First-principles data

Pb6S2Se3Te in No. 164; HISS; theoretical largest eigenvalue gap in the neighborhood of the Fermi level 0.947 eV; theoretical energy gap between occupied and unoccupied states 0.947 eV
Zr2Ir6B in No. 225; HSEsol; near-Fermi-level density of states (DOS, window half-width ≈ 0.2 eV) 0.295 states/eV per atom
SrAl2TiO6 in No. 15; rigid-ion Morse (force field); mean atomic volume 13 Å³/atom
Y4SiGeS2(100) slab in No. 119, 11.3 Å film; HSE06; theoretical band-gap energy 0.0 eV
V3Al(110) slab in No. 123, 6.5 Å film; r²SCAN; vacuum work function 4.7 eV
Ba2Ir3O9 in No. 197, H_O center (site 2 of 2), 1 in 18; r2SCAN+SOC; near-Fermi-level density of states (DOS, window half-width ≈ 0.4 eV) 0.422 states/eV per atom
Mo2S2SeTe in No. 6, 2D sheet, 1 layer; r2SCAN+D3(BJ); mean distance to the closest neighbouring atom 2.471 Å; geometric thickness (center to center of the outermost atoms) 3.523 Å; unit cell dimension a 3.294 Å; lattice parameter b 5.678 Å
FeAlSi in I4mm, neutral Fe vacancy, 27-atom cell; PBEsol; mean outward NN displacement Δr around the defect -0.011 Å; greatest distance moved by any host atom 0.095 Å
KMgSbCl6 in No. 149; PBEsol+D3(BJ) (remark: doubtful: it relaxed to a cell whose proportions differ from the given one's by over 8%); C44 8.82 GPa; Voigt-Reuss-Hill Poisson ratio ν_VRH 0.392; longitudinal sound velocity vl (polycrystalline) 3.710 km s⁻¹; transverse elastic wave velocity in the polycrystal 1.562 km s⁻¹; Debye temperature (elastic) 176.4 K
Zr3O in No. 167, Pd_Zr center, 1 in 24; BEEF-vdW (remark: doubtful: it includes the strain energy of another functional's geometry); ΔE_sub 0.8 eV
Ti3Ir in No. 225; PBEsol; compression modulus 184 GPa
ScZr5Rh6 in No. 65; PBEsol; mean atomic volume 17 Å³/atom